Simulation summary

| compound | symmetry | system | functional | remark | E_f [eV] |
|---|---|---|---|---|---|
| Ga₂TeSe | - | neutral vacant Te site in a sheet, pure-element reservoirs, 32-atom supercell | r2SCAN+D3(BJ) | doubtful: it includes the strain energy of another functional's geometry | 2.56 |
| InHf₄C₂As | P-6m2 | neutral C-on-As antisite, pure-element reservoirs, 32-atom supercell | r²SCAN | - | 2.78 |
| CrNi14Ga | P4/mmm | neutral Ni vacancy (site 1 of 5), 32-atom cell, from the pure elements | r2SCAN+rVV10 | - | 1.57 |
| Pt₇Rh₂ | P-31m | neutral vacant Pt site (next to 10 Pt and 2 Rh), in the rhodium-rich limit, using a cell of 27 atoms | r²SCAN | - | 0.70 |
| Zr₇C₂N₅ | P-1 | neutral N-on-C antisite, pure-element reservoirs, 28-atom supercell | r²SCAN | - | -1.58 |
| CdSnSiO5 | C2/c | neutral Si vacancy, 48-atom cell, from the pure elements | DFT-LDA | doubtful: it includes the strain energy of another functional's geometry | 12.60 |
| NbWRuCo5 | Pmm2 | neutral W-on-Ru antisite, 32-atom cell, from the pure elements | GGA-PBEsol | - | 0.73 |
| Mg2Hg2ZnS5 | Cm | neutral S vacancy (next to 1 Hg, 1 Mg and 2 Zn), 30-atom cell, from the pure elements | HSE | - | 2.40 |
| AuSrSbSe₃ | P2₁/m | neutral vacant Sb site, pure-element reservoirs, 24-atom supercell | MACE-MPA-0 (machine-learned potential) | - | 1.52 |
| GaPt₄Ca₂Si₃ | P-4m2 | neutral vacant Si site (4-fold site), pure-element reservoirs, 40-atom supercell | HSE | doubtful: it includes the strain energy of another functional's geometry | 1.40 |
| Zr₂TiCr₂N₅ | R3m | neutral vacant Zr site (site 1 of 2), pure-element reservoirs, 40-atom supercell | GGA-PBEsol | not the ground state | 3.54 |
| Al₂NP | R3m | neutral vacant P site, pure-element reservoirs, 52-atom supercell | MACE-MPA-0+D3(BJ) (machine-learned potential) | - | 1.68 |